DFT results

| formula | symmetry | theory | remark | result |
|---|---|---|---|---|
| Cu3Mn3Te8 | R-3m | DFT (r2SCAN) | - | site magnetic moment (max.) 3.84 μB; saturation magnetisation μ_0M_s 0.33 T; magnitude of the spin polarisation of the Fermi-level density of states 21 %; energy gain of the FM state over the most stable alternative spin configuration 34 meV per magnetic atom |
| AgSbS | Pnma | hybrid DFT (HSE06) | - | computed smallest direct gap 0.86 eV |
| LuMoO4 | C2/c | Boltzmann equation in r2SCAN | without scattering by spins | lattice thermal conductivity anisotropy ratio κ_max/κ_min at 300 K (BTE, r2SCAN) 1.25; 300 K lattice thermal conductivity (LTC) in the lowest-κ direction from r2SCAN Boltzmann transport calculations 4.84 W/m-K; mean phonon thermal conductivity at 300 K calculated with the r2SCAN functional 5.51 W/m-K |
| Nd3InC | Pm-3m | DFT (r2SCAN) | 4f moments left out | magnetic moment 0.00 μB per atom |